compound  symmetry  case  functional  result  experiment
Pb2ZrSnO6  Pmm2  -  DFT-PBEsol  D$_{calc}$ 8.550 g/cm^3; avg. NN distance r$_{NN}$ 2.122 Å; length of lattice vector a 4.099 Å; unit-cell edge length b 8.155 Å; unit cell dimension c 4.185 Å; average nearest-neighbor distance at the 5-coordinate Zr site 2.055 Å  -
trigonal CdMg$_2$Te$_4$Zn  P3m1, trigonal  P3m1 order with 10% unlike pairs  DFT-PBEsol  D$_{calc}$ 4.748 g/cm^3; avg. NN distance r$_{NN}$ 2.736 Å; length of lattice vector a 4.486 Å; unit cell dimension c 29.57 Å  -
orthorhombic MoO$_3$  Cmcm, orthorhombic  -  rev-vdW-DF2  D$_{calc}$ 4.695 g/cm^3; avg. NN distance r$_{NN}$ 1.802 Å; length of lattice vector a 3.768 Å; unit-cell edge length b 14.43 Å; unit cell dimension c 3.747 Å; shortest interatomic distance involving Mo 1.679 Å  MoO3 (Pnma): density 4.7 g/cm³ (given as relative density)
hexagonal C$_2$TaW  P-6m2, hexagonal  -  DFT-PBE  D$_{calc}$ 12.72 g/cm^3; avg. NN distance r$_{NN}$ 2.119 Å; length of lattice vector a 3.671 Å; unit cell dimension c 4.349 Å; average nearest-neighbor distance at the 5-coordinate W site 2.141 Å  -